First-principles data

## Ag2GaAlO4 [C2/m], at 10 GPa
PBEsol results
conduction-band effective mass: 0.27 m0

## GdIr2Ga3 [Cmcm]
PBE+U results
largest single-site spin moment (m_max): 6.920 μB

## VWGe2Si2 [Amm2]
PET-OMat-S (machine-learned potential) results
B0: 166 GPa

## Mo6Ta [Fmmm], uniaxial strain ε = +2% along [010]
PET-MAD-S 1.6 (machine-learned potential) results
volume: 16 Å^3/atom